Calculated properties

Compound & Space group & Case & Theory & Result \\
\hline
InN (indium mononitride) & P$\bar{6}$m2 & - & vdW-DF2 & D(E) averaged from about 0.2 eV below to about 0.2 eV above E$_{F}$ 0.319 states/eV per atom; ⟨v$_{F}$⟩ 3.619 10⁵ m/s \\
FeGa$_{2}$Si & P6$_{3}$/mmc & in the unit cell of FeAl$_{2}$Si & LDA & D(E) averaged from about 0.2 eV below to about 0.2 eV above E$_{F}$ 0.386 states/eV per atom \\